the reaction Hf(NH3)F2* → Hf(NH3)F* + F* on Hf/N-terminated HfN(100) was studied in harmonic transition-state theory on r2SCAN+rVV10//rev-vdW-DF2 (remark: the same calculation in rev-vdW-DF2 missed its lab check on barriers), where its log10 k_fwd (s⁻¹) at 200 °C equals -2.5, its log10 k_fwd (s⁻¹) at 300 °C equals -0.1, its log10 k_fwd (s⁻¹) at 400 °C equals 1.6 and its log10 of the reverse rate constant in s⁻¹ at 300 °C, per site at unit coverages equals 8.1.
Within harmonic transition-state theory on RPBE//rev-vdW-DF2, the reaction Ir(C2H4)(acac)* → Ir(acac)* + C2H4* on Ir(100) (acac: acetylacetonate) is found to have a log10 k_fwd (s⁻¹) at 200 °C of -2.1, a log10 k_fwd (s⁻¹) at 300 °C of 0.5, a log10 k_fwd (s⁻¹) at 400 °C of 2.4 and a log10 of the reverse rate constant in s⁻¹ at 300 °C, per site at unit coverages of 2.2.
the reaction HCOOH* → CHOH* + O* on Ru(10-15) precovered with 1.8 (EtCp) per nm² (1.69 nm² cell) was studied in harmonic transition-state theory on RPBE//rev-vdW-DF2 (remark: an adsorbed state may be short-lived), where its log10 k_fwd (s⁻¹) at 200 °C equals 2.7, its log10 k_fwd (s⁻¹) at 300 °C equals 4.5 and its log10 k_fwd (s⁻¹) at 400 °C equals 5.7.
Within harmonic transition-state theory on r2SCAN+rVV10//rev-vdW-DF2, the reaction MoF6* → MoF5* + F* on Mo(321) precovered with 7.2 CO per nm² (1.11 nm² cell) (remark: the same calculation in rev-vdW-DF2 missed its lab check on clean surfaces' barriers; the layer rearranges into a higher form than its reference, and a lower one may exist; an adsorbed state may be short-lived; may be too fast, as any rise to the separated fragments isn't counted) is found to have a log10 k_fwd (s⁻¹) at 200 °C of 6.2, a log10 k_fwd (s⁻¹) at 300 °C of 7.0 and a log10 k_fwd (s⁻¹) at 400 °C of 7.6.
Within harmonic transition-state theory on r2SCAN+rVV10//rev-vdW-DF2, the reaction acac* + N2H4* → Hacac* + NH2NH* on Rh(100) (Hacac: acetylacetone (enol), acac: acetylacetonate) (remark: the same calculation in rev-vdW-DF2 missed its lab check on barriers; a lower minimum lies just before the saddle) is found to have a log10 k_fwd (s⁻¹ per site, unit coverages) at 200 °C of 8.6, a log10 k_fwd (s⁻¹ per site, unit coverages) at 300 °C of 9.2 and a log10 k_fwd (s⁻¹ per site, unit coverages) at 400 °C of 9.6.
Within harmonic transition-state theory on optB88-vdW//rev-vdW-DF2, the surface step Cu(acac)2* → Cu(acac)* + acac* on a θ-CuAl2(001) slab with Al termination carrying 3.8 preadsorbed CH3 per nm² (1.83 nm² cell, acac: acetylacetonate) (remark: the same calculation in rev-vdW-DF2 missed its lab check on clean surfaces' barriers; the surface itself rearranges; an adsorbed state may be short-lived; it may split as it lands; the search may have missed a lower arrangement of the layer; may be too fast, as any rise to the separated fragments isn't counted) is found to have a log10 k_fwd (s⁻¹) at 200 °C of 9.0 and a log10 k_fwd (s⁻¹) at 300 °C of 9.7.
the reaction Si3H8* + Cl* → SiH3SiH2SiH2* + HCl* on Co/Si-terminated CoSi(100) precovered with 8.5 Cl per nm² (1.17 nm² cell) was studied in harmonic transition-state theory on r2SCAN+rVV10//rev-vdW-DF2 (remark: the same calculation in rev-vdW-DF2 missed its lab check on clean surfaces' barriers; the surface itself rearranges; it may split as it lands; the layer rearranges into a higher form than its reference, and a lower one may exist; the barrier may be too high, as the path starts above the reactants' lowest state; the slab's lower magnetic state isn't used), where its log10 k_fwd (s⁻¹ per site, unit coverages) at 200 °C equals -9.9, its log10 k_fwd (s⁻¹ per site, unit coverages) at 300 °C equals -6.3 and its log10 k_fwd (s⁻¹ per site, unit coverages) at 400 °C equals -3.7.
Within harmonic transition-state theory on r2SCAN+rVV10//rev-vdW-DF2, the decomposition of MoF3* into MoF2* and F* over the Mo/Si-terminated (110) facet of MoSi2 in its tetragonal phase (remark: the same calculation in rev-vdW-DF2 missed its lab check on barriers) is found to have a log10 k_fwd (s⁻¹) at 200 °C of 3.2, a log10 k_fwd (s⁻¹) at 300 °C of 4.8, a log10 k_fwd (s⁻¹) at 400 °C of 5.9 and a log10 of the reverse rate constant in s⁻¹ at 300 °C, per site at unit coverages of 7.1.